Calculated properties

formula & space group & system & theory & remark & result \\
\hline
adsorbate-free Si(001)-(2x1) & - & band of the bend of GeH bonded to Ge and two Si (2 modes per cell) at the reacting site after the step PH3(g) → PH2* + H* (at the two atoms of one dimer (bare Ge and bare Ge)), 2.4 nm² cell & DFT (PBEsol) & not checked against measurements; the product may have lower forms & IR intensity per cell with the field normal to the surface 0.2 km/mol \\
CH$_{3}$CCH$_{2}$/W(110) & - & - & RPBE//rev-vdW-DF2 & the same calculation in rev-vdW-DF2 missed its lab check & formation energy ΔE$_{f}$ with respect to gaseous CH$_{4}$ and H$_{2}$ 2.25 eV \\
HfSiO4 & I41/amd & P on Si's site, net spin 0 μB at charge -1 and 1 μB at charge -2 & HISS & it has rearranged away from the named sites; one charge is never the lowest (negative U); such values missed their lab check & vertical excitation energy from the defect level to the CBM, initial charge state -2 2.87 eV; vertical PL energy, valence band hole captured by the defect at q = -2 5.34 eV \\
amorphous InGaZnO$_{4}$ generated with a cooling rate of 3 K/ps & - & In atom (neighbours O at 2.06, 2.10, 2.16, 2.28 and 2.29 Å; H at 1.95 Å; nearest metal Ga at 2.99 Å; 1.95 Å from the defect) at an O vacancy holding one H (charge +1; as H on metal; the missing O was bonded to 3 In and 1 Zn; nearest metals In at 2.1 Å, In at 2.1 Å, In at 2.5 Å, Zn at 2.7 Å and Ga at 3.1 Å) & r2SCAN ΔSCF & not checked against measurements; a learned potential made the glass; without the cell's charged background, about 0.2 eV higher per unit of positive charge & In 3d binding energy relative to the average for indium in the defect-free film -0.31 eV \\
the gas-phase dissociative electron attachment e⁻ + Ni(EtCp)(OH) → Ni(EtCp)⁻ + OH & - & - & r2SCAN-D4//ωB97X-D3(BJ) & not checked against measurements; a ground state's spin is unsure & thermodynamic energy threshold E$_{thr}$ at 0 K 3.54 eV \\
(110) surface of molybdenum carrying 0.9 F per nm² on the terrace & - & etch step *MoOF2 + *F → MoOF3(g) (the Mo is an adatom, and takes F from the terrace), 1.12 nm² cell & transition-state theory on rev-vdW-DF2//r2SCAN+rVV10 & not checked against measurements; the products lie above the transition state & log10 of the rate constant for crossing the barrier (in s⁻¹) at 25 °C 4.6; log10 of the rate constant for crossing the barrier (in s⁻¹) at 250 °C 8.0; log10 of the rate constant for crossing the barrier (in s⁻¹) at 600 °C 9.8 \\
amorphous SiO2 with 4.1 OH per nm² & - & reaction O-[C3H9Si]* + MoOCl4 → O-MoOCl3* + [C3H9Si]Cl at a full inhibitor layer of (dimethylamino)trimethylsilane (bound by SiMe3(NMe2) + H* → SiC3H9* + C2H7N; 2.8 per nm²), less one molecule per cell,, 1.45 nm² cell & optB88-vdW//r2SCAN+rVV10 & not checked against measurements; one patch of a glass that a learned potential made; the slab has a lower form & energy change of reaction from isolated reactants to adsorbed products -0.32 eV; ΔE$_{r}$ for non-interacting reactants going to non-interacting products 0.05 eV \\
gaseous BCl2(OPh)⁻ & - & doublet, anion of: dichloro(phenoxy)borane & ωB97X-D3(BJ) & - & distance from the B centre to the nearest ligand Cl atom 1.852 angstrom; longest B–Cl distance from the central atom to a ligand 1.881 angstrom; r(B-O) 1.440 angstrom; Cl–B–Cl angle 111 degrees; narrowest Cl–B–O angle 109 degrees; ∠(Cl–B–O)_max 113 degrees \\
oxygen vacancy near the interface of silicon (001) with Al$_{2}$O$_{3}$ & - & 5.4 Å into the amorphous Al2O3 from interface 1, the upper (001) face of Si against Al2O3, at a site bonded to 4 Al & HSE06 hybrid DFT & one site in one model; one charge is only metastable; not converged with the cell's size; a lower structure may be missing; this method missed its lab check & Fermi energy relative to the Si VBM at which charge states +2 and +1 are equally stable 2.16 eV; E$_{CBM}$(Si) − ε(+2/+1) -1.04 eV; Fermi level above the amorphous Al$_{2}$O$_{3}$ VBM at which charge states +2 and +1 have equal formation energy 4.78 eV; E$_{CBM}$(a-Al$_{2}$O$_{3}$) − ε(+2/+1) 0.65 eV; Fermi energy relative to the Si VBM at which charge states +2 and 0 are equally stable 1.61 eV; E$_{CBM}$(Si) − ε(+2/0) -0.48 eV \\
bare (100) face of TiN & - & inhibitor layer of trichloro(propyl)silane (bound by Si(nPr)Cl3 → SiC3H7Cl2* + Cl*), 1.78 nm² cell & optB88-vdW//r2SCAN+rVV10 & r2SCAN+rVV10 missed its lab check on layers' densities and losses; its electronic state is in doubt & incremental reaction energy per molecule from 0 to 0.6 molecules per nm² -2.46 eV; incremental reaction energy per molecule from 0.6 to 1.1 molecules per nm² -2.42 eV; incremental reaction energy per molecule from 1.1 to 1.7 molecules per nm² -2.27 eV; incremental reaction energy per molecule from 1.7 to 2.2 molecules per nm² -1.59 eV \\
paired Al_Hf and V_O at the 180° DW on (010) in o-Hf$_{0.5}$Zr$_{0.5}$O$_{2}$ (Pca2_1) & - & with the tetragonal pattern reversed and the polar layers in register, which is locally Pbca, cations ordered in planes that alternate along c, charge +1, defect at (0, 0, 0) and (-0.25, -0.25, -0.25) of the non-polar parent's cell, 3-fold O site, one defect per 53 Å² of wall, wall moving with oxygen crossing the cation plane & r2SCAN+rVV10 & not checked against measurements & ΔE‡ for motion of the undefected domain wall, same area of wall 0.743 eV \\
isolated system of one neutral iron atom and one neutral hafnium atom & - & lowest electronic state found, head-on collision, by centre-of-mass energy & scalar-relativistic PBE0 & not checked against measurements & apsis of the collision at 300 eV 0.833 angstrom; apsis of the collision at 1000 eV 0.632 angstrom; apsis of the collision at 3000 eV 0.4583 angstrom \\
the gas-phase dissociative ionization e⁻ + LaFCl2 → LaFCl + Cl⁺ + 2 e⁻ & - & - & B2GP-PLYP-D3(BJ)//ωB97X-D3(BJ) & not checked against measurements & thermodynamic energy threshold E$_{thr}$ at 0 K 18.17 eV \\
isolated system of one neutral sulfur atom and one neutral yttrium atom & - & lowest electronic state found & scalar-relativistic r2SCAN & - & energy of the highest occupied orbital at an internuclear distance of 1.1 Å -3.15 eV; energy of the highest occupied orbital at an internuclear distance of 1.2 Å -2.54 eV; energy of the highest occupied orbital at an internuclear distance of 1.3 Å -3.00 eV; energy of the highest occupied orbital at an internuclear distance of 1.4 Å -3.46 eV; energy of the highest occupied orbital at an internuclear distance of 1.5 Å -3.44 eV; energy of the highest occupied orbital at an internuclear distance of 1.6 Å -3.53 eV \\
NiCl$_{2}$(s) & R-3m & etch reaction NiCl2(s) + NMe3(g) → NiCl2(NMe3)(g) & RPBE//r2SCAN+rVV10 & only r2SCAN+rVV10 has a lab check's verdict & overall reaction energy per removed atom 0.12 eV \\
wurtzite Ga0.75Sc0.25N with In on 4.17% of the cation sites & - & stress-free, one quasi-random Ga34Sc12In2N48 cell & r2SCAN meta-GGA & not checked against measurements & longitudinal acoustic velocity along c (open circuit) 7.24 km s⁻¹ \\
Si$_{2}$ON$_{2}$ & Cmc2$_{1}$ & point defect $\mathrm{W_{Si}}$ & r2SCAN meta-GGA & - & net atomic charge of W from Bader analysis, defect charge state +2 2.74 e; net atomic charge of W from Bader analysis, defect charge state +1 2.46 e; net atomic charge of W from Bader analysis, defect charge state 0 2.14 e; net atomic charge of W from Bader analysis, defect charge state -1 2.00 e \\
gaseous La(SH) & - & name: (sulfanyl)lanthanum & r2SCAN-D4//ωB97X-D3(BJ) & - & singlet–triplet electronic energy gap (E$_{T}$ − E$_{S}$) 0.01 eV \\
reaction Zr(Cp)* → Zr* + (Cp)* on Si-terminated ZrSi2(021) (axes c < a < b) & - & - & harmonic transition-state theory on optB88-vdW//rev-vdW-DF2 & the same calculation in rev-vdW-DF2 missed its lab check on barriers; the saddle has no imaginary mode on a rigid slab; the surface itself rearranges; DFT didn't follow the whole path & base-10 logarithm of the forward reaction rate constant in s⁻¹ at 200 °C -19.7; base-10 logarithm of the forward reaction rate constant in s⁻¹ at 300 °C -14.2; base-10 logarithm of the forward reaction rate constant in s⁻¹ at 400 °C -10.3; log10 of the backward rate constant in site⁻¹ s⁻¹ at 300 °C and unit coverages 2.5 \\
La-substituted Pbca Hf$_{0.5}$Zr$_{0.5}$O$_{2}$ (antipolar orthorhombic), La/(all cations) = 6.25%, compensating O vacancy site fraction = 1.56% & - & clamped to the polar phase's (111) plane at -3% biaxial strain, in its own lowest orientation, one quasi-random Hf15Zr15La2O63 cell & r2SCAN+rVV10 & not checked against measurements & shortest lattice parameter of the pseudocubic cell 4.986 angstrom; second-longest pseudocubic lattice parameter 5.048 angstrom; largest of the three pseudocubic cell lengths 5.215 angstrom \\
gas-phase ion-pair formation e⁻ + Si(vinyl)Cl2 → SiCl2⁻ + C2H3⁺ + e⁻ & - & - & PBE0-D3(BJ)//ωB97X-D3(BJ) & not checked against measurements & thermodynamic energy threshold E$_{thr}$ at 0 K 9.90 eV \\
gaseous Mo(C6H6)(CO)3 & - & name: (benzene)tricarbonylmolybdenum & binary-encounter-Bethe (BEB) theory on Hartree-Fock orbitals with an ωB97M-V threshold & not checked against measurements; Hartree-Fock's electronic state may differ from DFT's & maximum total electron ionization cross section σ$_{max}$ 25.5 Å²; electron energy at which the ionization cross section peaks 80 eV \\
tetragonal (P42/nmc) ZrO$_{2}$:Mg with Mg at a cation-site fraction of 3.12% and compensating V_O at an O-site fraction of 1.56% & - & clamped to the polar phase's (111) plane at -1% biaxial strain, in its own lowest orientation, one quasi-random Zr31MgO63 cell & DFT-LDA & the same calculation in r2SCAN+rVV10 missed its lab check & ΔE vs. polar Pca21 film -6.7 meV per formula unit \\
Ge–H bond cleavage in Ge(OH)$_{3}$-H by HF in aqueous solution & - & 3 further explicit waters, etchant at 1 mol/L, associative path & ωB97M-V/C-PCM//B3LYP-D4 & this method missed its lab check; ωB97M-V's barriers for Ge and SiGe are far above those from measured etch rates & ΔG‡ at 25 °C (maximum rise in G from the reactants or any prior minimum) 116.9 kJ/mol; log10 of the Eyring rate constant per bond (s⁻¹) at 25 °C and 1 M etchant -7.7 \\
TiSi$_{2}$ & Fddd & randomly distributed substitutional Ge on Si sites, 2.9 per 100 lattice sites, or 4% of the Si sites & DFT (PBEsol) & - & typical nearest-neighbor distance d(Ge–Ge) 4.82 angstrom; typical nearest-neighbor distance from Ge to Ti 2.55 angstrom; typical nearest-neighbor distance from Ge to Si 2.57 angstrom; typical nearest-neighbor distance d(Ti–Ti) 3.18 angstrom; typical nearest-neighbor distance from Ti to Si 2.54 angstrom; typical nearest-neighbor distance d(Si–Si) 2.52 angstrom \\
an O vacancy near the interface of SiO2 on 4H-SiC(11-20) & - & 0.0 Å into the amorphous SiO2 from interface 1, total charge 0, reaction: Si-Si + H2 → Si-H + H-Si & RPBE & one path at one site in one model; may include a change elsewhere in the stack; the reactants have a lower arrangement; not checked against measurements & E$_{IS}$ relative to neutral site + H$_{2}$(g) 0.75 eV \\
aqueous conversion of [Y(NH3)(OH)(H2O)6]²⁺ (dodecahedral, singlet) to [Y(NH3)(OH)(H2O)4]²⁺ (octahedral, singlet) & - & balanced by liquid water & r2SCAN-D4/SMD//B3LYP-D4 with no outer waters & not checked against measurements & standard free energy change ΔG° at 25 °C 10.7 kJ/mol \\
short-circuited VN(111)/HfO$_{2}$(111)/VN(111) capacitor with a ferroelectric Pca2_1 film and V-terminated electrodes & - & 6 cation planes thick, rock-salt VN strained to fit the film, abrupt single-domain model, polarization counted from cubic fluorite & r2SCAN+rVV10 & this method missed its lab check; the electrode is strained by up to 7.3%; an electrode reconstructed; includes any change in the interface's bonding & electron barrier change ΔΦ$_{n}$ upon polarization switching (away from the electrode minus toward it) -0.16 eV; electron barrier for polarization away from the electrode minus that for polarization toward it, with the difference scaled to a thick film -0.15 eV; λ$_{eff}$ -0.021 angstrom \\
LuRu3B2 & P6/mmm & - & DFT (PBEsol) & not checked against measurements; the lattice has imaginary phonons at 295 K in one or more functionals & total Fermi surface area, summed over both spins 27.3 Å⁻²; Fermi velocity averaged over the Fermi surface 4.69 ×10⁵ m/s; electronic density of states at the Fermi energy, N(E$_{F}$) 0.553 states/(eV atom) \\
pyridine adsorbed on hydroxylated wurtzite ZnO(10-10), with 3.0 terminal OH, 3.0 bridging OH and 3.0 H2O per nm² & - & coverage 0.75 per nm², intact & ωB97M-V//r2SCAN+rVV10 & not checked against measurements & binding energy to the surface (negative if bound) -0.61 eV \\
5-layer stack of WS2 in AbA CaC AbA BaB AcA stacking & - & sites lettered from the bottom, anions in capitals & optB86b-vdW & not checked against measurements & vertical distance between the adjacent surface atomic planes of layers 1 and 2, counted from the bottom 3.068 angstrom; vertical distance between the adjacent surface atomic planes of layers 2 and 3, counted from the bottom 3.066 angstrom; vertical distance between the adjacent surface atomic planes of layers 3 and 4, counted from the bottom 3.074 angstrom; vertical distance between the adjacent surface atomic planes of layers 4 and 5, counted from the bottom 3.067 angstrom \\
(3-aminopropyl)triethoxysilane adsorbed on Ru(0001), with a full layer of H in fcc hollows & - & coverage 0.63 per nm², intact & rev-vdW-DF2 & at best metastable, as a reacted form is lower in r2SCAN+rVV10 & shortest bond from adsorbate N to surface Ru 2.37 angstrom \\